Calculated properties

Within r²SCAN, substitutional carbon on the oxygen site adjacent to an interstitial potassium atom in alpha-quartz SiO₂ (space group P3₂21) (charge +2, C1 symmetry) is found to have a C-O bond distance at the defect site of 1.524 Å and a net μ_spin of 1 Bohr magnetons.